DFT results

acid dissociation [Ba(C3H3O4)(H2O)8]⁺ ⇌ [Ba(C3H2O4)(H2O)8] + H⁺ in water, ligand, in any protonation state: malonate
functional: LC-ωPBE-D3(BJ)/SMD//B3LYP-D4 with no outer waters and a literature proton hydration energy
remark: the same calculation in ωB97M-V/SMD missed its lab check; the method's mean absolute error on like measurements is 4.1 log units
pK_a at 25 °C: 9.5